[GGA-PBEsol] Rh6CuAl5 intermetallic (space group Cmmm): density of states within about 0.4 eV of the Fermi level = 0.276 states/eV per atom, shear modulus (Hill average) = 109.1 GPa, Young's modulus (Hill average) = 279.8 GPa, Poisson's ratio (Hill average) = 0.282, longitudinal speed of sound in a polycrystal = 6.434 km/s, transverse speed of sound in a polycrystal = 3.545 km/s
[GGA-PBEsol] Nd2Al2SiGe3 (space group P3m1): density of states within about 0.4 eV of the Fermi level = 1.623 states/eV per atom, spin polarisation near the Fermi level = 83.36 %, largest spin moment on one atom = 3.293 μB, energy of mixing from NdAlSi2 and NdAlGe2 in the P-3m1 structure = -5.441 meV/atom
[OFR2] Mo10B5C (space group F222), long dopant–dopant distance: density of states within about 0.4 eV of the Fermi level = 0.550 states/eV per atom
[vdW-DF3-opt2] CaPtAl2 intermetallic (space group R3m), Na at the Ca position, 1 in every 8 substituted (remark: doubtful): density of states within about 0.4 eV of the Fermi level = 0.403 states/eV per atom